Calculated properties

Compound; Space group; Case; Theory; Result
TiAl3-type Pd3In; I4/mmm; +2% biaxial strain in the (110) plane, other dimensions held; r2SCAN meta-GGA; "mean distance to the closest neighbouring atom 2.831 Å; minimum distance from Pd to its nearest neighbors 2.831 Å; longest Pd bond length in the first coordination shell 2.974 Å"
CuInSb; P4/nmm; on the lattice of AuInSb; r2SCAN meta-GGA; "mean distance to the closest neighbouring atom 2.893 Å; average nearest-neighbor distance at the 8-coordinate Cu site 2.901 Å"
β-N4Si3; P63/m; +1.5% biaxial strain in the (0001) plane, other dimensions held; r2SCAN meta-GGA; "mean distance to the closest neighbouring atom 1.748 Å; minimum distance from N to its nearest neighbors 1.748 Å; longest N bond length in the first coordination shell 1.755 Å"
ordered Mg0.4Zn0.6S0.6Te0.4; R3m; +2% uniaxial strain along [1-100], other dimensions held; HSE06 hybrid DFT; "mean distance to the closest neighbouring atom 2.458 Å; minimum distance from Mg to its nearest neighbors 2.479 Å; longest Mg bond length in the first coordination shell 2.505 Å"
Ga2PAs; P3m1; +1% biaxial strain in the (0001) plane, other dimensions held; r2SCAN meta-GGA; "mean distance to the closest neighbouring atom 2.401 Å; minimum distance from P to its nearest neighbors 2.378 Å; longest P bond length in the first coordination shell 2.407 Å"
Ba6S5Te; C2/m; +4.5% shear strain between [001] and [010]; r2SCAN meta-GGA; "mean distance to the closest neighbouring atom 3.169 Å; minimum distance from S to its nearest neighbors 3.121 Å; longest S bond length in the first coordination shell 3.342 Å"
BaO9Sr2Ti3; P4/mmm; on the lattice of BaSr2Hf3O9; HSE06 hybrid DFT; "mean distance to the closest neighbouring atom 2.218 Å; average nearest-neighbor distance at the 6-coordinate Ti site 2.069 Å"
LuNbO4; C2/m; on the lattice of GaNbO4; r2SCAN meta-GGA; "mean distance to the closest neighbouring atom 1.892 Å; average nearest-neighbor distance at the 6-coordinate Lu site 2.097 Å"
ordered In0.5Ga0.5YN2; R3m; +3.6% uniaxial strain along [11-20], other dimensions held; r2SCAN meta-GGA; "mean distance to the closest neighbouring atom 2.127 Å; minimum distance from Ga to its nearest neighbors 1.934 Å; longest Ga bond length in the first coordination shell 2.194 Å"
CaHN; Pnma; on the lattice of SrHN; r2SCAN meta-GGA; "mean distance to the closest neighbouring atom 1.483 Å; average nearest-neighbor distance at the 8-coordinate Ca site 2.694 Å"
Cd2S3SeSi; P1; on the lattice of Hg2SiSeS3; r2SCAN meta-GGA; "mean distance to the closest neighbouring atom 2.280 Å; average nearest-neighbor distance at the 4-coordinate Cd site 2.586 Å"
Ti2TaSb; P4/mmm; on the lattice of Ti2TaBi; r2SCAN meta-GGA; "mean distance to the closest neighbouring atom 2.906 Å; average nearest-neighbor distance at the 10-coordinate Sb site 2.958 Å"
ordered CaSe0.2S0.6Te0.2; Cm; on the lattice of Sr5SeS3Te; r2SCAN meta-GGA; "mean distance to the closest neighbouring atom 2.971 Å; average nearest-neighbor distance at the 6-coordinate Ca site 3.119 Å"
InSnSb; F-43m; on the lattice of AgSnSb; r2SCAN meta-GGA; "mean distance to the closest neighbouring atom 2.948 Å; average nearest-neighbor distance at the 8-coordinate In site 2.948 Å"
ordered Sn0.5Ge0.5S0.5Te0.5; R3m; +2.4% biaxial strain in the (0001) plane, other dimensions held; DFT (PBEsol); "mean distance to the closest neighbouring atom 2.815 Å; minimum distance from S to its nearest neighbors 2.768 Å; longest S bond length in the first coordination shell 2.984 Å"
hexagonal-diamond Ge; -; +2% uniaxial strain along [1-100], other dimensions held; r2SCAN meta-GGA; "mean distance to the closest neighbouring atom 2.467 Å; minimum distance from Ge to its nearest neighbors 2.467 Å; longest Ge bond length in the first coordination shell 2.480 Å"